Ba-Sr-Pd-Sn compound BaSrPd4Sn4 (P-1, No. 2) / HSE06 / electronic density of states near the Fermi level (within about 0.4 eV) 0.365 states/eV per atom
Sb4Al4P3As5 (Cm) / PBEsol / enthalpy of formation -0.1 eV/atom
ordered Ba0.25Ca0.75Se (P4/mmm, No. 123) / PET-MAD-S 1.6 (machine-learned potential) / lowest zone-center optical phonon frequency (negative if imaginary) 50.01 1/cm
Ti-Co-Pt compound TiCo2Pt (P4/mmm, No. 123) / r2SCAN+rVV10 (remark: doubtful) / total magnetic moment per atom 0.5 μB per atom
Sn5CdSe6 (tin cadmium selenide) (C2/m, No. 12) / PBEsol / atomic volume 26 Å3/atom
ordered Cu5Sn0.5Ge0.5 (C2/m, No. 12) / PET-MAD-S 1.6 (machine-learned potential) / largest normal-mode wavenumber at the simulation cell's Brillouin-zone center 234.0 1/cm
InLiNa2Br2Cl4 (P1, No. 1), [100] axis strained uniaxially by -0.8% / PBEsol / lowest zone-center optical phonon frequency (negative if imaginary) 50.58 1/cm / average high-frequency dielectric constant 2.907 / n_avg (long-wavelength limit, mean over directions) 1.705
Au2BeSiTe4 (I-4, No. 82) / revPBE0 / calculated band gap Eg 1.6 eV
Nb-In compound Nb8In (Fmmm, No. 69) / optB86b-vdW / electronic density of states near the Fermi level (within about 0.2 eV) 1.005 states/eV per atom
Ge3S2Te (P-3m1, No. 164) / r²SCAN / atomic volume 22 Å3/atom
Ca3CoC4 (calcium cobalt carbide) (C2/m, No. 12) / r²SCAN / electronic density of states near the Fermi level (within about 0.2 eV) 0.303 states/eV per atom
CsRb3Se2 (P-4m2), on the lattice of CsRb3S2 / PBEsol / calculated direct gap Eg,dir 1.966 eV